First-principles data

With r²SCAN, we obtain for SrGaTaO5 (C2/c) (at 300 K) an ω at 50% κph accumulation of 53 cm⁻¹ and an ω at 90% κph accumulation of 255 cm⁻¹.
With r²SCAN, we obtain for Ca2Si9B36C (Cm) (at 600 K) an ω at 50% κph accumulation of 105 cm⁻¹ and an ω at 90% κph accumulation of 180 cm⁻¹.
Calculations on Ba4Se3Te (Pmmm) (at a temperature of 600 K) with r2SCAN+rVV10 yield an ω at 50% κph accumulation of 44 cm⁻¹ and an ω at 90% κph accumulation of 85 cm⁻¹.
Calculations on strontium feldspar (Al2O8Si2Sr) (at a temperature of 600 K) with r²SCAN yield an ω at 50% κph accumulation of 150 cm⁻¹ and an ω at 90% κph accumulation of 586 cm⁻¹.
With r²SCAN, we obtain for BaFPZn (P4/nmm) (at a temperature of 300 K) an ω at 50% κph accumulation of 52 cm⁻¹ and an ω at 90% κph accumulation of 117 cm⁻¹.
With r2SCAN+U+rVV10, we obtain for BrOV (Pmmn) (at a temperature of 600 K) an ω at 50% κph accumulation of 90 cm⁻¹ and an ω at 90% κph accumulation of 422 cm⁻¹.
With r²SCAN, we obtain for Sr3Ag2Fe2O5Se2 (I4/mmm) (at 300 K) an ω at 50% κph accumulation of 140 cm⁻¹ and an ω at 90% κph accumulation of 377 cm⁻¹.
Calculations on spinel FeS4Yb2 (at a temperature of 300 K) with r²SCAN yield an ω at 50% κph accumulation of 34 cm⁻¹ and an ω at 90% κph accumulation of 83 cm⁻¹.
With r²SCAN, we obtain for B24CMg2 (P-4n2) (at a temperature of 600 K) an ω at 50% κph accumulation of 186 cm⁻¹ and an ω at 90% κph accumulation of 464 cm⁻¹.
With r²SCAN, we obtain for L21 Co2FeSi (at a temperature of 300 K) an ω at 50% κph accumulation of 157 cm⁻¹ and an ω at 90% κph accumulation of 256 cm⁻¹.
Calculations on AlB2-type B2Ti (P6/mmm) (at a temperature of 600 K) with r²SCAN yield an ω at 50% κph accumulation of 168 cm⁻¹ and an ω at 90% κph accumulation of 604 cm⁻¹.
With r²SCAN, we obtain for NbRhSn (F-43m) (at a temperature of 300 K) an ω at 50% κph accumulation of 72 cm⁻¹ and an ω at 90% κph accumulation of 166 cm⁻¹.
With r²SCAN, we obtain for alpha-quartz GeO2 (P3121) (at 300 K) an ω at 50% κph accumulation of 60 cm⁻¹ and an ω at 90% κph accumulation of 181 cm⁻¹.
Calculations on B3 BeSe (at a temperature of 300 K) with r²SCAN yield an ω at 50% κph accumulation of 113 cm⁻¹ and an ω at 90% κph accumulation of 173 cm⁻¹.
With r²SCAN, we obtain for orthorhombic Ca2Sn (at a temperature of 300 K) an ω at 50% κph accumulation of 40 cm⁻¹ and an ω at 90% κph accumulation of 110 cm⁻¹.
Calculations on Ba3Fe2O9Te (P63mc) (at a temperature of 600 K) with r2SCAN+U yield an ω at 50% κph accumulation of 56 cm⁻¹ and an ω at 90% κph accumulation of 209 cm⁻¹.
Calculations on CrCu2GaO4 (P-3m1) (at a temperature of 600 K) with r2SCAN+U yield an ω at 50% κph accumulation of 75 cm⁻¹ and an ω at 90% κph accumulation of 246 cm⁻¹.
Calculations on Na6P4W (P63mc) (at a temperature of 600 K) with r²SCAN yield an ω at 50% κph accumulation of 38 cm⁻¹ and an ω at 90% κph accumulation of 94 cm⁻¹.
Calculations on defect chalcopyrite Ga2MgSe4 (at a temperature of 600 K) with r2SCAN+rVV10 yield an ω at 50% κph accumulation of 39 cm⁻¹ and an ω at 90% κph accumulation of 89 cm⁻¹.
With r2SCAN+rVV10, we obtain for Ba5Se4Te (Immm) (at a temperature of 600 K) an ω at 50% κph accumulation of 44 cm⁻¹ and an ω at 90% κph accumulation of 86 cm⁻¹.
With r2SCAN+U, we obtain for O6Ta3Ti (R-3) (at a temperature of 600 K) an ω at 50% κph accumulation of 50 cm⁻¹ and an ω at 90% κph accumulation of 100 cm⁻¹.
With r²SCAN, we obtain for Ca3C3Se (P1) (at 600 K) an ω at 50% κph accumulation of 65 cm⁻¹ and an ω at 90% κph accumulation of 197 cm⁻¹.
Calculations on Ca4Bi2O9 (P-3c1) (at 300 K) with r²SCAN yield an ω at 50% κph accumulation of 52 cm⁻¹ and an ω at 90% κph accumulation of 146 cm⁻¹.
With r²SCAN, we obtain for YScSi2O7 (C2) (at 300 K) an ω at 50% κph accumulation of 78 cm⁻¹ and an ω at 90% κph accumulation of 254 cm⁻¹.